r²SCAN + harmonic transition-state theory gives a single O vacancy near where noncrystalline Al2O3 meets the (11-20) face of ZnO (1.7 Å into the amorphous Al2O3 from interface 1, total charge +2, reaction: H in the O vacancy + H on a nearby anion → the vacancy + H2) (remark: one path at one site in one model; only H's modes are counted; no tunnelling; not checked against measurements) a ratio of forward rate constants for H and D, kf(H)/kf(D), at 125 °C of 3.5, a ratio of forward rate constants for H and D, kf(H)/kf(D), at 400 °C of 2.3, a ratio of reverse rate constants for H and D, kr(H)/kr(D), at 125 °C of 2.6 and a ratio of reverse rate constants for H and D, kr(H)/kr(D), at 400 °C of 2.2.
r²SCAN + harmonic transition-state theory predicts that N vacancy close to the GaN(1-100)/SiO2 interface (6.2 Å into the GaN from interface 1, total charge +2, reaction: H in the N vacancy → the vacancy + H on a nearby anion) (remark: one path at one site in one model; a higher saddle may be missing; only H's modes are counted; no tunnelling; not checked against measurements) has a ratio of forward rate constants for H and D, kf(H)/kf(D), at 125 °C of 1.1, a ratio of forward rate constants for H and D, kf(H)/kf(D), at 400 °C of 1.3, a ratio of reverse rate constants for H and D, kr(H)/kr(D), at 125 °C of 4.0 and a ratio of reverse rate constants for H and D, kr(H)/kr(D), at 400 °C of 2.5.